DFT results

Compound  System  Functional  Remark  Result
Si (elemental silicon)  O<sub>i</sub> defect, C2 geometry, q = 0  HSE06 at r²SCAN's lattice  -  average O–Si bond length (2 bonds of the defect O, 64-site supercell, single k-point) 1.612 Å
sinoite (disilicon dinitride oxide)  V<sub>Si</sub> defect, charge state 0  r2SCAN meta-GGA  such values missed their lab check  N 1s initial-state CLS (binding-energy scale, perfect-crystal reference) of one atom at a distance of 1.0 Å from the defect centre 4.76 eV; N 1s initial-state CLS (binding-energy scale, perfect-crystal reference) of one atom at a distance of 1.9 Å from the defect centre 2.56 eV; N 1s initial-state CLS (binding-energy scale, perfect-crystal reference) of one atom at a distance of 2.0 Å from the defect centre 2.72 eV; O 1s initial-state CLS (binding-energy scale, perfect-crystal reference) of one atom at a distance of 2.5 Å from the defect centre -3.03 eV; N 1s initial-state CLS (binding-energy scale, perfect-crystal reference) of one atom at a distance of 2.7 Å from the defect centre 0.34 eV; O 1s initial-state CLS (binding-energy scale, perfect-crystal reference) of one atom at a distance of 2.7 Å from the defect centre 0.07 eV